Computed values

Formula & Case & Method & Remark & Binding energy E_b of the phosphorus 2p3/2 level with respect to the vacuum level of the surface without adsorbates (calibrated to one measured line) [eV] & Binding energy offset of the phosphorus 2p3/2 photoemission peak from the substrate's own peak [eV] & P 2p3/2 XPS shift due to initial-state effects, measured from the substrate's own peak [eV] & P 2p3/2 final-state shift vs. the substrate line [eV] \\
\hline
InP(110) (clean surface) & surface P atom (bonded to 2 In, and to O of the adsorbate; 1.3 Å above the adsorbate-free surface's top heavy atom) beside intact adsorbed O2, θ = 0.68 nm⁻² & r2SCAN ΔSCF on r2SCAN+rVV10 geometries & its lab check passed, but had no case like this; a bond of the surface opens & 134.35 & 1.03 & 0.64 & 0.39 \\